{"compound": "bare RuAl(110)", "system": "surface Ru atom (bonded to 6 Al and 4 Ru, and to Ti of the adsorbate; 0.1 Å below the adsorbate-free surface's top heavy atom) beside intact adsorbed Ti(OMe)4, coverage 1.00 per nm²", "method": "PBEsol ΔSCF on r2SCAN+rVV10 geometries", "remark": "its lab check passed, but had no case like this", "binding energy offset of the ruthenium 3d5/2 photoemission peak from the substrate's own peak [eV]": 0.13}